{"formula": "Be4PoTe3", "sg": "I-42m", "case": "H at an interstitial site", "xc": "r²SCAN+rVV10, against HSE06's band edges", "defect donor level below the conduction band edge [eV]": 1.67, "acceptor ionization energy [eV]": 0.65, "deepest defect level measured from the nearest band edge [eV]": 0.65, "H⁺ interstitial formation energy at the valence band edge [eV]": 1.55}
{"formula": "Ra2InPaO6", "sg": "Fm-3m", "case": "K on Ra's site", "xc": "r²SCAN, against HSE06's band edges", "defect donor level below the conduction band edge [eV]": 4.95, "acceptor transition level of the dopant relative to the valence-band maximum [eV]": 0.23, "deepest defect level measured from the nearest band edge [eV]": 0.23}
{"formula": "GaSb3O6", "sg": "P-1", "case": "Sn substituting for Sb", "xc": "r²SCAN, against HSE06's band edges", "defect donor level below the conduction band edge [eV]": 2.45, "acceptor ionization energy [eV]": 1.43, "deepest defect level measured from the nearest band edge [eV]": 1.43}
{"formula": "In2SiTe", "sg": "I-42d", "case": "H at an interstitial site", "xc": "r²SCAN, against HSE06's band edges", "defect donor level below the conduction band edge [eV]": 0.09, "acceptor ionization energy [eV]": 0.92, "deepest defect level measured from the nearest band edge [eV]": 0.09, "H⁺ interstitial formation energy at the valence band edge [eV]": 0.74}
{"formula": "CdBe4Te5", "sg": "Pmn21", "case": "H at an interstitial site", "xc": "r²SCAN, against HSE06's band edges", "defect donor level below the conduction band edge [eV]": 1.46, "acceptor ionization energy [eV]": 0.39, "deepest defect level measured from the nearest band edge [eV]": 0.39, "H⁺ interstitial formation energy at the top of the valence band (chemical potential from H2 gas) [eV]": 1.59}
{"formula": "Tl2SrTe2", "sg": "R-3m", "case": "interstitial H", "xc": "r²SCAN, against HSE06's band edges", "defect donor level below the conduction band edge [eV]": 1.20, "acceptor ionization energy [eV]": 0.35, "deepest defect level measured from the nearest band edge [eV]": 0.35, "H⁺ interstitial formation energy at the valence band edge [eV]": 1.62}
{"formula": "AgAu2NbTe4", "sg": "P-42m", "case": "H at an interstitial site", "xc": "r²SCAN+rVV10, against HSE06's band edges", "defect donor level below the conduction band edge [eV]": 1.09, "acceptor ionization energy [eV]": 0.37, "deepest defect level measured from the nearest band edge [eV]": 0.37, "H⁺ interstitial formation energy at the valence band edge [eV]": 1.48}
{"formula": "NaAgBeSiS4", "sg": "I-4", "case": "P substituting for S", "xc": "r²SCAN, against HSE06's band edges", "defect donor level below the conduction band edge [eV]": 3.28, "acceptor ionization energy [eV]": 1.47, "deepest defect level measured from the nearest band edge [eV]": 1.47, "acceptor PL peak energy [eV]": 2.07, "classical capture barrier [eV]": 2.70}
{"formula": "Y6Ge2RuS14", "sg": "P3", "case": "interstitial H", "xc": "r²SCAN, against HSE06's band edges", "defect donor level below the conduction band edge [eV]": 0.84, "acceptor ionization energy [eV]": 1.35, "deepest defect level measured from the nearest band edge [eV]": 0.84, "H⁺ interstitial formation energy at the top of the valence band (chemical potential from H2 gas) [eV]": 0.34}
{"formula": "chalcopyrite CuBSe2", "sg": "I-42d", "case": "H at an interstitial site", "xc": "r²SCAN, against HSE06's band edges", "defect donor level below the conduction band edge [eV]": 1.86, "acceptor ionization energy [eV]": 0.53, "deepest defect level measured from the nearest band edge [eV]": 0.53, "H⁺ interstitial formation energy at the valence band edge [eV]": 1.53}
{"formula": "Y12O12(CN2)4TeSe", "sg": "P2/m", "case": "H at an interstitial site", "xc": "r²SCAN, against HSE06's band edges", "defect donor level below the conduction band edge [eV]": 2.10, "acceptor ionization energy [eV]": 0.12, "deepest defect level measured from the nearest band edge [eV]": 0.12, "H⁺ interstitial formation energy at the valence band edge [eV]": 1.51}
{"formula": "Se33S4", "sg": "C2", "case": "interstitial H", "xc": "r²SCAN+rVV10, against HSE06's band edges", "defect donor level below the conduction band edge [eV]": 1.12, "acceptor ionization energy [eV]": 0.56, "deepest defect level measured from the nearest band edge [eV]": 0.56, "H⁺ interstitial formation energy at the valence band edge [eV]": 0.86}
{"formula": "Li5ZnNbN4", "sg": "Pmmn", "case": "C substituting for N", "xc": "r²SCAN, against HSE06's band edges", "defect donor level below the conduction band edge [eV]": 2.98, "acceptor ionization energy [eV]": 1.62, "deepest defect level measured from the nearest band edge [eV]": 1.62, "acceptor PL peak energy [eV]": 1.68, "classical capture barrier [eV]": 1.30}
{"formula": "Cu3Cd2Zn2Al3Te8Se2", "sg": "P1", "case": "interstitial H", "xc": "r²SCAN, against HSE06's band edges", "defect donor level below the conduction band edge [eV]": 1.22, "deepest defect level measured from the nearest band edge [eV]": 0.73, "acceptor ionization energy [eV]": 0.73, "H⁺ interstitial formation energy at the valence band edge [eV]": 0.97}
{"formula": "Cu4PSe4I", "sg": "I-4", "case": "H at an interstitial site", "xc": "r²SCAN, against HSE06's band edges", "defect donor level below the conduction band edge [eV]": 0.64, "acceptor ionization energy [eV]": 0.52, "deepest defect level measured from the nearest band edge [eV]": 0.52, "H⁺ interstitial formation energy at the valence band edge [eV]": 1.18}
{"formula": "(COS)(CO2)7", "sg": "P21", "case": "N on O's site", "xc": "r²SCAN+rVV10, against HSE06's band edges", "defect donor level below the conduction band edge [eV]": 5.52, "acceptor ionization energy [eV]": 3.16, "deepest defect level measured from the nearest band edge [eV]": 3.16, "acceptor PL peak energy [eV]": 2.77, "classical capture barrier [eV]": 4.80}